Computed values

cubic LiVPtZn in F-43m | PET-OMat-S (machine-learned potential) | bulk modulus B_0 155 GPa
trigonal NiPtO4 in P-3m1, -1% strain applied along the [0001] axis | rVV10 | energy difference ΔE with respect to the unstrained lattice 0.173 meV per atom | σ_uniaxial (tensile > 0) -0.493 GPa
monoclinic Ag2ZnSi2 in C2/m | HSE06 | E_form 0.30 eV per atom
NbNi2Al in P4/mmm | r2SCAN (remark: doubtful) | average electron speed at the Fermi level 4.522 10⁵ m/s
cubic VSi2 in Fm-3m | PBEsol | DOS near E_F (about ±0.2 eV) 1.162 states/eV per atom | average electron speed at the Fermi level 3.262 10⁵ m/s | spin polarization P close to the Fermi level 14.22 % | largest local spin magnetic moment μ_spin 1.144 μ_B | energy relative to the P6422 phase 781.8 meV per atom
Hf5Te4 in I4/m | PET-MAD-S 1.6 (machine-learned potential) | V/N 24.2 Å³ per atom
orthorhombic MnTe2 in Cmce | r²SCAN+rVV10 | DOS near E_F (about ±0.2 eV) 0.428 states/eV per atom | spin polarization P close to the Fermi level 63.68 % | largest local spin magnetic moment μ_spin 3.666 μ_B; vs observed: MnTe2 (pyrite, Pa-3): ordered moment = 5 μB (for Mn)
trigonal CoNiCu in P3m1, external pressure of 8 GPa | rMS-RPBEl | net magnetization 0.79 μ_B/atom
1T''-VTe2 in C2/m, +2% biaxial strain in the (010) plane, other dimensions held | r²SCAN+D3(BJ) | mean distance to the closest neighbouring atom 2.629 angstrom | min. V–1NN distance 2.556 angstrom | maximum first-shell bond length around vanadium 2.820 angstrom
Hf5TiC2N4 in C2/m | PBEsol | V/N 11.3 Å³ per atom
La3Si2C2 in I4/mmm | HSE06 | V/N 21.5 Å³ per atom
tetragonal YScAl2N4 in I-4m2 | r2SCAN | E_form -1.54 eV per atom